Computed values

crystal	case	theory	remark	d_min(Al–Ru) [angstrom]	longest Al–Ru bond length [angstrom]	lower end of the Al–Al bond-length range [angstrom]	length of the longest aluminum–aluminum bond [angstrom]	length of the Al-C bond to the adsorbed species [angstrom]	length of the Al-Ru bond to the adsorbed species [angstrom]
clean RuAl(110)	surface Al atom (bonded to 6 Ru and 3 Al, and to C and Ru of the adsorbate; level with the adsorbate-free surface's top heavy atom) beside intact adsorbed tricarbonyl(2,3-dimethylbutadiene)ruthenium, coverage 1.00 per nm²	r²SCAN+rVV10	at best metastable, as a reacted form is lower	2.51	2.72	2.92	3.01	2.32	2.62